Computed values

PtS<sub>2</sub>F<sub>2</sub> (C2/m, #12) / r2SCAN+rVV10 (remark: doubtful: two programs disagree under rev-vdW-DF2) / unit cell dimension a 7.150 angstrom / cell parameter along the c axis 8.772 angstrom
SbS (P-3m1, #164), (0001)-plane biaxial strain: +1% / r2SCAN+D3(BJ) / unit cell dimension a 3.992 angstrom / cell parameter along the c axis 22.35 angstrom / ρ 4.968 g/cc / average nearest-neighbor distance ⟨d<sub>NN</sub>⟩ 2.743 angstrom / shortest S–X distance (X in the first shell) 2.675 angstrom / longest S–X distance (X = first-shell neighbor) 2.908 angstrom
Ti<sub>3</sub>Nb<sub>3</sub>Ge<sub>4</sub> (Amm2, #38), (001)-plane biaxial strain: +1% / r2SCAN / unit cell dimension a 3.544 angstrom / b 9.707 angstrom / cell parameter along the c axis 9.600 angstrom / ρ 7.169 g/cc / average nearest-neighbor distance ⟨d<sub>NN</sub>⟩ 2.586 angstrom / shortest Nb–X distance (X in the first shell) 2.631 angstrom
K<sub>2</sub>SnSeTe (P2<sub>1</sub>/m, #11) / HSE06 / unit cell dimension a 9.248 angstrom / b 4.485 angstrom / cell parameter along the c axis 9.852 angstrom / ρ 3.359 g/cc / average nearest-neighbor distance ⟨d<sub>NN</sub>⟩ 2.946 angstrom / lattice angle β of the conventional cell 102.5 deg
Al<sub>2</sub>SSe<sub>2</sub> (I4<sub>1</sub>md, #109), under an applied pressure of 4 GPa / HSE06 / unit cell dimension a 6.774 angstrom / cell parameter along the c axis 10.63 angstrom / ρ 3.324 g/cc / average nearest-neighbor distance ⟨d<sub>NN</sub>⟩ 2.262 angstrom / shortest S–X distance (X in the first shell) 2.192 angstrom / longest S–X distance (X = first-shell neighbor) 2.192 angstrom
ZrNbCu<sub>2</sub>Sn<sub>4</sub> (Cm, #8) / r2SCAN / unit cell dimension a 17.36 angstrom / b 5.787 angstrom / cell parameter along the c axis 9.241 angstrom / ρ 8.435 g/cc / average nearest-neighbor distance ⟨d<sub>NN</sub>⟩ 2.765 angstrom / lattice angle β of the conventional cell 90.12 deg
Nb8Rh (I4/mmm) / r2SCAN / unit cell dimension a 9.752 angstrom / cell parameter along the c axis 3.304 angstrom / ρ 8.942 g/cc / average nearest-neighbor distance ⟨d<sub>NN</sub>⟩ 2.809 angstrom
Sr<sub>4</sub>Zr<sub>3</sub>SnO<sub>12</sub> (P4/mmm, #123), under an applied pressure of 2 GPa / r2SCAN / unit cell dimension a 4.120 angstrom / cell parameter along the c axis 16.41 angstrom / ρ 5.572 g/cc / average nearest-neighbor distance ⟨d<sub>NN</sub>⟩ 2.217 angstrom / mean bond length between the Sn site and its 6 nearest neighbours 2.042 angstrom